compound  space group  system  method  remark  result
Mg4NiO5 (magnesium nickel oxide)  C2/m, #12  (100) slab, 17.1 Å thick film  rigid-ion Morse (force field)  -  surface energy per unit area 2.9 J/m²
La-Au-Cu-Pt compound La2Au2Cu3Pt  Cm, #8  -  PBEsol  -  formation energy -0.5 eV atom⁻¹
Ca-Pd-Sn compound CaPd2Sn  Pmmn, #59  (010) slab, 10.2 Å thick film  r2SCAN  -  mean distance to the closest neighbouring atom 2.737 Å; distance between the top and bottom atomic planes of the slab 9.525 Å; shortest interatomic distance d_min 2.635 Å
Ta4MoRuC2N4  Cm  -  LDA  doubtful: it includes the strain energy of another functional's geometry  formation energy -0.7 eV atom⁻¹
Zr-Cu-Ga compound Zr2Cu2Ga3  P21/m, #11  neutral Cu on the Ga site (3-fold site), pure-element reservoirs, 28-atom supercell  optB88-vdW  doubtful: it includes the strain energy of another functional's geometry  formation energy 1.1 eV
Co-Cu-Al compound Co2CuAl3  P4/mmm, #123  Ni incorporated on the Cu sublattice, 1-in-4 replacement  r2SCAN  -  a-axis length 2.816 Å; c-axis lattice parameter 8.850 Å; mean dopant–neighbour distance over the 14 closest atoms 2.672 Å; lattice volume change on a per-atom basis -0.750 %
Y3Au2Al  P4/mmm  neutral B interstitial, 24-atom cell, from the pure elements  PBEsol  -  formation energy 0.8 eV
La-Ga-Al compound La5GaAl2  I4/mcm, #140  neutral vacant Al site, pure-element reservoirs, 32-atom supercell  SOGGA  doubtful: it includes the strain energy of another functional's geometry  formation energy 1.6 eV
Sc3PtZn3Si2 (scandium platinum zinc silicide)  P-62m, #189  (10-10) slab, 5.6 Å thick film  r2SCAN+SOC  doubtful: it includes the strain energy of another functional's geometry  surface energy per unit area 1.7 J/m²
IrBiO4  P-1  neutral Ir-on-Bi antisite, 36-atom cell  HSE06  -  average DOS within approximately ±0.4 eV of the Fermi level 0.322 states/eV per atom
Ti8Al2C3N3  P3m1  -  r2SCAN+D3(BJ)-ATM  -  formation energy -1.3 eV atom⁻¹
Zn3Sb2 (zinc antimonide)  P-1, #2  (100) slab, 8.4 Å thick film  r2SCAN  -  ionisation energy 4.6 eV